* Sr<sub>4</sub>SnPbS<sub>6</sub> (C2): B3PW91 median optical transition energy E<sub>med</sub> 5.753 eV
* Fe<sub>3</sub>Pt (P6<sub>3</sub>/mmc), (0001) facet, 19.2 Å thick: r²SCAN workfunction 5.0 eV
* CoCu<sub>5</sub>Al (I4mm), (100) facet, 5.2 Å thick: PBEsol (remark: doubtful: the cells may differ in a second way, such as a distortion that only some of them made, so their differences needn't come from the stated change) N(E) within ~0.2 eV of E<sub>F</sub> 0.628 states/eV per atom, degree of spin polarisation around E<sub>F</sub> -27.08 %, largest on-site spin moment 1.569 μ_B
* Zr2Ni7 (C2/m), (001) surface, 17.9 Å film: MACE-MPA-0 (machine-learned potential) surface energy 2.2 J/m^2
* NiSi<sub>2</sub>, film with its surfaces parallel to the (311) planes, thickness ≈ 15 Å, Sn substituted for the outermost Si: HISS workfunction 4.5 eV
* Y<sub>2</sub>ScAg (P4/mmm), (110) facet, 7.4 Å thick: r2SCAN+rVV10 workfunction 3.1 eV
* Ba<sub>2</sub>Sr<sub>6</sub>Ca (C2/m), (100) facet, 12.5 Å thick: HSE06 (remark: doubtful) N(E) within ~0.2 eV of E<sub>F</sub> 1.208 states/eV per atom
* CaLaZnIn (F-43m), gallium dopant on an indium site (Ga<sub>In</sub>), substituted fraction x = 1/8: HSE06 substitutional energy 0.0 eV
* C40 CrSi<sub>2</sub> (P6<sub>2</sub>22), cadmium dopant on a silicon site (Cd<sub>Si</sub>), x_Cd = 16.7%: PBEsol+DMFT largest lasting magnetic moment of any d shell in the paramagnetic regime 0.633 μ_B, largest equal-time local magnetic moment of any d shell 2.046 μ_B
* BaFe2Se4 (I4/m), (101) surface, 4.3 Å film: TASK (remark: not the ground state; doubtful) N(E) within ~0.2 eV of E<sub>F</sub> 0.809 states/eV per atom
* Cs2UBr6 (dicesium uranium hexabromide) (Fm-3m): MS-PBEl largest on-site spin moment 2.105 μ_B
* PbSbO<sub>2</sub>I (Cmcm): PBEsol Voigt–Reuss–Hill shear modulus 25.09 GPa, Young's modulus E in the Hill approximation 64.09 GPa, Poisson's ratio from the Hill-averaged bulk and shear moduli 0.277, polycrystalline longitudinal elastic wave velocity v<sub>l</sub> 3.272 km/s, speed of sound (shear waves, polycrystal) 1.817 km/s
* CsLiCu<sub>2</sub>Br<sub>4</sub> (I222), neutral copper vacancy (V<sub>Cu</sub>), 32 atoms per supercell: LDA largest on-site spin moment 0.325 μ_B
* Li<sub>2</sub>Cd<sub>2</sub>In<sub>2</sub>Te<sub>5</sub>Se (P1): r2SCAN+D4 mixing enthalpy with respect to Cm LiCdInSe<sub>3</sub> and Cm LiCdInTe<sub>3</sub> -3.210 meV atom⁻¹
* Y6GaSb2 (P31m), neutral Ga-on-Sb antisite, 27-atom cell, from the pure elements: r²SCAN formation energy E<sub>f</sub> 1.5 eV
* Cu<sub>2</sub>ZnSiSe<sub>3</sub>Te (Cm), neutral selenium vacancy (V<sub>Se</sub>) (site 1 of 2), relative to the pure elements, supercell of 32 atoms: SevenNet-l3i5 (machine-learned potential) formation energy E<sub>f</sub> 2.6 eV